{"compound": "Al2 As2 In3 Sb3", "space_group": "Imm2", "method": "SevenNet-l3i5 (machine-learned potential)", "K_0 [GPa]": 46}
{"compound": "Lu1 N2 Y1", "space_group": "P4/mmm", "method": "LDA", "V/N [Å3/atom]": 13.3}
{"compound": "Zintl phase sodium thallide(001) slab", "system": "film thickness 15.0 Å", "method": "PBEsol", "surface energy per unit area [J m-2]": 0.41}
{"compound": "Ga5PAs2Sb2", "space_group": "R3m", "method": "PET-OMat-S (machine-learned potential)", "V/N [Å3/atom]": 25.7}
{"compound": "Cu2 Ga1 In1 O4", "space_group": "Pmma", "system": "neutral Ga vacancy defect, supercell of 32 atoms", "method": "HSE06", "remark": "doubtful", "calculated widest DOS gap near the Fermi level E_F [eV]": 0.427}
{"compound": "trinickel silicide", "space_group": "Pm-3m", "system": "neutral interstitial B atom, supercell of 32 atoms, under silicon-rich conditions", "method": "TPSS", "remark": "doubtful: it includes the strain energy of another functional's geometry", "E_form [eV]": 0.85}
{"compound": "In2 Ni1", "space_group": "I4/mcm", "system": "Co-on-Ni substitution, 1 in every 8 substituted", "method": "TPSS", "electronic DOS in a window of about ±0.4 eV centered on the Fermi energy [states/eV per atom]": 0.512}
{"compound": "layered hexagonal AlN", "space_group": "P63/mmc", "system": "(11-20) surface, 9.9 Å film", "method": "HSE06@PBE", "electron affinity [eV]": 2.29, "experiment": "AlN (phase not stated): electron affinity 1.9 eV (clean surface, approximate)"}
{"compound": "Cr3MnGaAl", "space_group": "P4mm", "method": "PBEsol", "lattice constant a [Å]": 2.898, "unit cell dimension c [Å]": 8.565, "D_calc [g/cm^3]": 7.103, "average nearest-neighbor distance ⟨d_NN⟩ [Å]": 2.424, "separation of the closest pair of atoms [Å]": 2.341}
{"compound": "tetragonal AgI", "space_group": "P4/nmm", "system": "sheet, 3 layers", "method": "PBE+D4", "electron affinity [eV]": 3.94}
{"compound": "Br4 Pb1 Sn1", "space_group": "C2/m", "method": "rev-vdW-DF2", "lowest ω_opt(Γ) (< 0 if imaginary) [cm⁻¹]": 25.77}
{"compound": "PtSe2", "system": "In substituting for Pt in a sheet, 25% In", "method": "WC", "WF [eV]": 5.54}